Computed values

r2SCAN+D3(BJ) predicts that C₁₈H₁₄O₂Te₂ in P-1 has an E_form of 0.00 eV per atom.
SCAN gives Cd₃BeSe₄ in R3m a me* of 0.12 m_e.
PBEsol gives ZnBi₂O₆ in C2 a mass per unit volume of 8.341 g cm⁻³, a mean nearest-neighbour (NN) spacing of 2.006 Å, an a of 10.96 Å, a b of 4.003 Å, a length of lattice vector c of 5.746 Å and a cell angle beta (conventional cell) of 113.8 °.
MS0 predicts that Hf₂N₂Se in P6₃/mmc has a me* of 0.43 m_e.
PBEsol gives TiMnCoGa in F-43m (-2.4% (001) biaxial strain) an orbital moment of the most magnetic element of 0.041 μ_B, a ΔE vs. the undeformed cell of 13.14 meV atom⁻¹ and a half-trace of the in-plane stress tensor (compression negative) of -7.135 GPa.
PBEsol gives TaBAsO in P4/nmm (on the lattice of VBAsO) a density of states within about 0.2 eV of the Fermi energy of 0.659 states/eV per atom.
r2SCAN predicts that Ni₃Cu₂Ga in Cmmm ([001] axis strained uniaxially by +3%) has an a of 3.639 Å, a b of 10.78 Å, a length of lattice vector c of 3.438 Å, a mass per unit volume of 9.185 g cm⁻³, a mean nearest-neighbour (NN) spacing of 2.477 Å and a shortest Ga–X distance (X in the first shell) of 2.481 Å.
r2SCAN predicts that ZrNi8 in I4/mmm (no spin) has an a of 7.595 Å, a length of lattice vector c of 3.587 Å, a mass per unit volume of 9.002 g cm⁻³ and a mean nearest-neighbour (NN) spacing of 2.437 Å.
BEEF-vdW gives MgSc₂Zr in P4/mmm a volume per atom of 23.6 Å^3/atom.
PET-OMat-S (machine-learned potential) gives BaLa₂Se₃ in P-3m1 a volume per atom of 30.9 Å^3/atom.
PBEsol gives RuFeZn₄ in Pmmm a density of states within about 0.2 eV of the Fermi energy of 0.572 states/eV per atom, a spin polarization near the Fermi level of -33.07 %, a maximum site-projected spin moment of 2.110 μ_B and an orbital moment of the most magnetic element of 0.059 μ_B.
r2SCAN predicts that Sn₇C₆Si in R3m has a density of states within about 0.4 eV of the Fermi energy of 0.226 states/eV per atom.